Computed values

Q: What does DFT (r2SCAN) give for a (101) slab of tetragonal BaLa₂O₂ (I4/mmm, #139) (8.1 Å thick layer)?
A: The ⟨dNN⟩ is 2.640 Å, the slab thickness between the outermost nuclei is 6.366 Å and the minimum distance between any two atoms is 2.275 Å.

Task: estimate the DFT (r2SCAN) result for the (010) surface of Y2NiGe6 (Amm2) (5.9 Å film).
Answer: ⟨dNN⟩ 2.529 Å, slab thickness between the outermost nuclei 5.265 Å and minimum distance between any two atoms 2.230 Å

Q: What does DFT (r2SCAN) give for a (11-20) slab of rhombohedral TiCoAl₂ (R-3m, #166) (6.9 Å thick layer)?
A: The ⟨dNN⟩ is 2.511 Å, the slab thickness between the outermost nuclei is 5.697 Å and the minimum distance between any two atoms is 2.259 Å.

Task: estimate the DFT (r2SCAN) result for a (100) slab of orthorhombic In₃Ga₂As₃Sb₂ (Imm2, #44) (8.6 Å thick layer).
Answer: ⟨dNN⟩ 2.583 Å, slab thickness between the outermost nuclei 7.300 Å and minimum distance between any two atoms 2.429 Å

Q: What does DFT (r2SCAN) give for a (100) slab of tetragonal CaRh₂Ge₂ (I4/mmm, #139) (6.2 Å thick layer)?
A: The ⟨dNN⟩ is 2.550 Å, the slab thickness between the outermost nuclei is 4.339 Å and the minimum distance between any two atoms is 2.381 Å.

Q: What does DFT (r2SCAN) give for a (101) slab of tetragonal Ta₅Rh₄Pt (P4/mmm, #123) (5.6 Å thick layer)?
A: The ⟨dNN⟩ is 2.652 Å, the slab thickness between the outermost nuclei is 5.204 Å and the minimum distance between any two atoms is 2.605 Å.

Q: What does DFT (r2SCAN) give for a (10-10) slab of trigonal CoPt₂Ni₃ (P-3m1, #164) (4.6 Å thick layer)?
A: The ⟨dNN⟩ is 2.440 Å, the slab thickness between the outermost nuclei is 3.595 Å and the minimum distance between any two atoms is 2.358 Å.

Task: estimate the hybrid DFT (HSE06) result for a (100) slab of orthorhombic KPbF₂Br (Cmcm, #63) (8.9 Å thick layer).
Answer: ⟨dNN⟩ 2.568 Å, slab thickness between the outermost nuclei 8.786 Å and minimum distance between any two atoms 2.244 Å

Q: What does DFT (r2SCAN) give for a (100) slab of tetragonal CaMgGa₂Al (I-4m2, #119) (8.5 Å thick layer)?
A: The ⟨dNN⟩ is 2.690 Å, the slab thickness between the outermost nuclei is 7.013 Å and the minimum distance between any two atoms is 2.453 Å.

Task: estimate the DFT-PBEsol result for a (100) slab of tetragonal Pt₄Ni₃Ga (I4/mmm, #139) (3.8 Å thick layer).
Answer: ⟨dNN⟩ 2.515 Å, slab thickness between the outermost nuclei 2.278 Å and minimum distance between any two atoms 2.458 Å

Task: estimate the DFT (r2SCAN) result for a (110) slab of cubic RhNiCuGa (F-43m, #216) (8.2 Å thick layer).
Answer: ⟨dNN⟩ 2.484 Å, slab thickness between the outermost nuclei 6.409 Å and minimum distance between any two atoms 2.435 Å

Q: What does DFT-PBEsol give for a (100) slab of tetragonal FeCo₃ (I4/mmm, #139) (7.0 Å thick layer)?
A: The ⟨dNN⟩ is 2.417 Å, the slab thickness between the outermost nuclei is 5.264 Å and the minimum distance between any two atoms is 2.380 Å.

Q: What does DFT-PBEsol give for a (010) slab of monoclinic Au₆AgIn₃ (P2₁/m, #11) (4.6 Å thick layer)?
A: The ⟨dNN⟩ is 2.768 Å, the slab thickness between the outermost nuclei is 2.820 Å and the minimum distance between any two atoms is 2.725 Å.

Q: What does DFT-PBEsol give for a (100) film of BaGaAlTe₄ (approximately 8 Å thick, indexed in the ordered unit cell, with S on the outermost Te sites)?
A: The ⟨dNN⟩ is 2.572 Å, the geometric thickness (center to center of the outermost atoms) is 6.341 Å and the nearest-neighbour separation between a substitutional atom and the host film is 2.298 Å.

Task: estimate the DFT-PBEsol result for a (11-20) slab of rhombohedral Eu₂PI (R-3m, #166) (4.3 Å thick layer).
Answer: ⟨dNN⟩ 2.852 Å, slab thickness between the outermost nuclei 2.817 Å and minimum distance between any two atoms 2.738 Å

Q: What does hybrid DFT (HSE06) give for a (110) slab of orthorhombic SrSn₂Te₃ (Pmc2₁, #26) (8.0 Å thick layer)?
A: The ⟨dNN⟩ is 3.007 Å, the slab thickness between the outermost nuclei is 8.213 Å and the minimum distance between any two atoms is 2.925 Å.

Q: What does DFT-PBEsol give for a (110) film of Mg₂AuAg (ca. 9 Å thick, outermost silver exchanged for palladium)?
A: The ⟨dNN⟩ is 2.738 Å, the geometric thickness (center to center of the outermost atoms) is 7.054 Å and the nearest-neighbour separation between a substitutional atom and the host film is 2.629 Å.

Task: estimate the DFT-PBEsol result for the (0001) surface of Cr3Fe (R-3m) (4.0 Å film).
Answer: ⟨dNN⟩ 2.170 Å, slab thickness between the outermost nuclei 3.035 Å and minimum distance between any two atoms 2.065 Å

Q: What does DFT (r2SCAN) give for a (10-10) slab of trigonal HfNiAuAl (P-3m1, #164) (11.0 Å thick layer)?
A: The ⟨dNN⟩ is 2.521 Å, the slab thickness between the outermost nuclei is 9.744 Å and the minimum distance between any two atoms is 2.431 Å.

Task: estimate the DFT (r2SCAN) result for the (11-20) surface of W3MoC4 (P-6m2) (7.2 Å film).
Answer: ⟨dNN⟩ 2.116 Å, slab thickness between the outermost nuclei 5.634 Å and minimum distance between any two atoms 2.032 Å

Task: estimate the DFT (r2SCAN) result for the (100) surface of SrRh2As2 (I4/mmm) (4.0 Å film).
Answer: ⟨dNN⟩ 2.519 Å, slab thickness between the outermost nuclei 3.354 Å and minimum distance between any two atoms 2.346 Å

Q: What does DFT (r2SCAN) give for the (0001) surface of ScFe6Ge4 (R-3m) (19.6 Å film) (remark: not the ground state)?
A: The ⟨dNN⟩ is 2.528 Å, the slab thickness between the outermost nuclei is 19.00 Å and the minimum distance between any two atoms is 2.483 Å.

Task: estimate the DFT (r2SCAN) result for a (10-11) slab of rhombohedral IrRh₂In₄ (R-3m, #166) (7.7 Å thick layer).
Answer: ⟨dNN⟩ 2.650 Å, slab thickness between the outermost nuclei 6.704 Å and minimum distance between any two atoms 2.621 Å

Q: What does DFT-PBEsol give for the (101) surface of La3Cr2N6 (I4/mmm) (11.2 Å film)?
A: The ⟨dNN⟩ is 2.030 Å, the slab thickness between the outermost nuclei is 10.79 Å and the minimum distance between any two atoms is 1.672 Å.